Ba2CuPdO4 (Pmma) | r2SCAN | net moment: 0.00 μB per atom
CuCrSe2 (R3m, no. 160) | PBE | largest atomic moment: 2.83 μB | magnetisation: 0.00 T | lead of parallel spins over the best other order: -1 meV per magnetic atom
P8S19 (R3, no. 146) | r2SCAN+D4 | density: 1.77 g/cm³ | energy above competing phases: 177 meV/atom
Sc2Sn (Pnma, no. 62) | r2SCAN | volume: 23.0 Å³ per atom
RbK2Au3As2 (R-3m, no. 166) | r2SCAN+rVV10 | density: 6.89 g/cm³ | energy above competing phases: -14 meV/atom | cohesive energy: 3.09 eV/atom
Na2MgFeH6 (P-3m1, no. 164) | r2SCAN | net moment: 0.00 μB per atom
Ba4Mn3O9 (Imm2) | r2SCAN | energy of formation: -2.61 eV per atom
LaCeIr4 (F-43m, no. 216) | r2SCAN | density: 15.47 g/cm³ | energy above competing phases: 12 meV/atom | cohesive energy: 6.86 eV/atom | states at Fermi level: 1.11 per eV per atom
Pt4Cu3Al (I4/mmm, no. 139) | r2SCAN | volume: 13.6 Å³ per atom
SrEuNBr (P63mc) | r2SCAN | volume: 23.5 Å³ per atom
LiMnO(PO4) (C2/c, no. 15) | r2SCAN | volume: 9.9 Å³ per atom
Cs3RbBr4 (Im-3m) | HSEsol | computed band gap: 5.37 eV
Ca2CrRuO6 (P2_1/c, no. 14) | r2SCAN | density: 4.98 g/cm³ | cohesive energy: 5.53 eV/atom
Cu2TiO3 (P2_1/m, no. 11) | HSE06 | net moment: 0.00 μB per atom
FeO(OH)·H2O (P21) | r2SCAN+U+rVV10 | net moment: 0.00 μB per atom
VFeB2 (Pmc2_1, no. 26) | r2SCAN | largest atomic moment: 2.07 μB | magnetisation: 0.79 T | size of the spin polarisation at Fermi level: 11 % | lead of parallel spins over the best other order: 30 meV per magnetic atom
Dy2O2S (P-3m1) | r2SCAN+rVV10 | shear modulus: 75 GPa | Young's modulus: 189 GPa
NaClF2 (R-3m, no. 166) | PBE | volume: 18.1 Å³ per atom
LuAgS2 (I4_1md, no. 109) | HSE06 with spin-orbit coupling | computed band gap: 1.89 eV
KAu2SbP2 (C2/c) | HSE06 | computed band gap: 1.04 eV
Hf6SnBAs (P-6, no. 174) | r2SCAN | density: 12.46 g/cm³ | energy above competing phases: 8 meV/atom | cohesive energy: 6.24 eV/atom | states at Fermi level: 0.31 per eV per atom
Fe2F5 (C2/c, no. 15) | r2SCAN+U | net moment: 0.00 μB per atom
Na2Nb3O6 (P-62m) | r2SCAN | energy of formation: -2.51 eV per atom
Pb2CuF6 (I4/mmm, no. 139) | r2SCAN | volume: 13.5 Å³ per atom